{"formula": "2H-ScCuO2", "case": "substitutional calcium on the scandium site (CaSc), sublattice concentration 1/8", "xc": "r2SCAN+D3(BJ)", "energy of substitution [eV]": 3.03}
{"formula": "tetragonal Pd2Au2Al", "sg": "I4/mmm", "case": "substitutional tin on the aluminum site (SnAl), sublattice concentration 1/5", "xc": "r2SCAN", "energy of substitution [eV]": 1.56}
{"formula": "triclinic Cd4Zn2STe5", "sg": "P1", "case": "substitutional magnesium on the zinc site (MgZn) (site 1 of 2), sublattice concentration 1/6", "xc": "r2SCAN+SOC", "remark": "doubtful: it includes the strain energy of another functional's geometry", "energy of substitution [eV]": -1.01}
{"formula": "orthorhombic ScCuGa2", "sg": "Cmcm", "case": "substitutional gold on the copper site (AuCu), sublattice concentration 1/8", "xc": "MS0", "remark": "doubtful: it includes the strain energy of another functional's geometry", "energy of substitution [eV]": -0.66}
{"formula": "hexagonal Hf3Pd3Zn2", "sg": "P63/mcm", "case": "substitutional indium on the zinc site (InZn), sublattice concentration 1/8", "xc": "r2SCAN+rVV10", "energy of substitution [eV]": -0.11}
{"formula": "WMoS2Te2", "sg": "R3m", "case": "Bi substituting for Mo, 1 in 4", "xc": "PET-OMat-S (machine-learned potential)", "remark": "doubtful: it includes the strain energy of another functional's geometry", "energy of substitution [eV]": 3.90}
{"formula": "ScNi2Al", "sg": "Fm-3m", "case": "Cu substituting for Ni, 1 in 16", "xc": "r2SCAN", "energy of substitution [eV]": 0.43}
{"formula": "HfZrGa2", "sg": "Cc", "case": "Pb substituting for Ga (next to 2 Ga, 3 Hf and 4 Zr), 1 in 16", "xc": "HSE06", "remark": "doubtful: it includes the strain energy of another functional's geometry", "energy of substitution [eV]": 1.34}
{"formula": "PtPbBi6I12", "sg": "R-3", "case": "Te substituting for I (3-fold site), 1 in 24", "xc": "HSE06+D3(BJ)", "remark": "doubtful: it includes the strain energy of another functional's geometry", "energy of substitution [eV]": 1.34}
{"formula": "ZrTe", "sg": "P-6m2", "case": "Pb substituting for Zr, 1 in 18", "xc": "HSE06", "energy of substitution [eV]": 3.45}
{"formula": "hexagonal Ti4SnPN2", "sg": "P-6m2", "case": "substitutional zirconium on the titanium site (ZrTi) (site 2 of 2), sublattice concentration 1/16", "xc": "PET-OMAD-S (machine-learned potential)", "energy of substitution [eV]": 0.12}
{"formula": "rhombohedral Mo2CoNiSi2", "sg": "R3m", "case": "substitutional tin on the silicon site (SnSi) (4-fold site), sublattice concentration 1/8", "xc": "vdW-DF2", "remark": "doubtful: it includes the strain energy of another functional's geometry", "energy of substitution [eV]": 0.70}